CdZn$_{2}$Te$_{3}$ (space group #156) (+2% uniaxial deformation along [1$\bar{1}$00], cell otherwise fixed) was studied in DFT-PBE (remark: doubtful), where its relative permittivity ε$_{r}$ (electronic contribution, averaged over directions) equals 9.298 and its static refractive index n(0) averaged over directions equals 3.049.

As measured, AgI (iodyrite, P63mc) has a size of the birefringence of 0.01 (single crystal, at 589 nm). As measured, AgI (phase not stated) has an electronic permittivity of 4.9 and a refractive index of 2.218 (at 589 nm, 298 K). Within DFT-PBE, AgI (space group #225) is found to have a relative permittivity ε$_{r}$ (electronic contribution, averaged over directions) of 7.383, a static refractive index n(0) averaged over directions of 2.717 and a birefringence Δn (n$_{e}$ − n$_{o}$) of 0.000.

Within DFT-PBEsol, CuAu-ordered In$_{0.5}$Ga$_{0.5}$P (space group #115) (remark: doubtful) is found to have a relative permittivity ε$_{r}$ (electronic contribution, averaged over directions) of 11.32 and a static refractive index n(0) averaged over directions of 3.364.

Within DFT-PBE, ordered InCl$_{0.5}$Br$_{0.5}$ (space group #166) (remark: doubtful) is found to have a relative permittivity ε$_{r}$ (electronic contribution, averaged over directions) of 6.526 and a static refractive index n(0) averaged over directions of 2.554.

Within DFT-PBE, MgCd$_{2}$Se$_{2}$Te (space group #156) (remark: doubtful) is found to have a relative permittivity ε$_{r}$ (electronic contribution, averaged over directions) of 7.116 and a static refractive index n(0) averaged over directions of 2.668.

Within DFT-PBEsol, Cs$_{2}$TeI$_{6}$ (space group #225) (-1% [111] uniaxial strain) is found to have a relative permittivity ε$_{r}$ (electronic contribution, averaged over directions) of 6.002 and a static refractive index n(0) averaged over directions of 2.450.

Within DFT-PBEsol, kesterite Ag$_{2}$ZnSiSe$_{4}$ (remark: doubtful) is found to have a relative permittivity ε$_{r}$ (electronic contribution, averaged over directions) of 8.769 and a static refractive index n(0) averaged over directions of 2.961.

When unstrained PbTiO3 (P4mm) is measured, the electronic permittivity is 7 (300 K). When unstrained PbTiO3 (tetragonal, P4mm) is measured, the refractive index is 2.75 (at 589 nm). tetragonal PbTiO$_{3}$ (space group #99) ((001) biaxial strain, ε = -1%) was studied in DFT-PBEsol, where its relative permittivity ε$_{r}$ (electronic contribution, averaged over directions) equals 6.203, its static refractive index n(0) averaged over directions equals 2.491 and its birefringence Δn (n$_{e}$ − n$_{o}$) equals -0.050.